HSE06 predicts that InP2O2N3 (space group Cm) has a theoretical least direct gap of 5.10 eV and a theoretical band gap with spin-orbit coupling of 5.10 eV. r²SCAN gives Zr4Ba5O12 (space group I4/mmm) a density of 6.07 g/cm³, an energy above competing phases of 55 meV/atom, a cohesive energy of 6.56 eV/atom and a states at Fermi level of 0.06 per eV per atom.